Calculated properties

Compound  System  Theory  Remark  Mixing enthalpy ΔH_mix with respect to ZrSnSe4 and ZrPtSe4 in the same 2D structure [meV/atom]
PtSe8SnZr2  nanosheet  DFT (LDA)  doubtful: the cell and its end members may not have kept one structure  2.703